DFT results

At the MVS level, orthorhombic NbWMo4 in Cmm2, orthorhombic shows a density of states within about 0.2 eV of the Fermi energy of 0.473 states/eV per atom. According to HSE06, the (110) face of monoclinic LaPtGeSi in P2_1/m, monoclinic (film thickness 9.0 Å) has a density of states within about 0.2 eV of the Fermi energy of 0.363 states/eV per atom. According to PBEsol, a (100) slab of Pd7In (ca. 8 Å thick, outermost indium exchanged for aluminum) has a density of states within about 0.2 eV of the Fermi energy of 1.302 states/eV per atom. At the SOGGA level, a (010) slab of Sc5HfZn6 (slab thickness ca. 14 Å, Miller indices {110} in the underlying cubic lattice, Lu substitution at the outermost Sc positions) shows a density of states within about 0.2 eV of the Fermi energy of 1.011 states/eV per atom.